Calculated properties

[B3LYP-D4/C-PCM] second transition state in the aqueous cleavage of the Si-Cl bond of Si(OH)3-Cl by water, 3 further explicit waters, in pure water, associative path; at this point: Si-Cl breaks: internuclear distance of the scissile Si–Cl bond to the leaving group = 2.668 Å, magnitude of the imaginary wavenumber = 96 cm⁻¹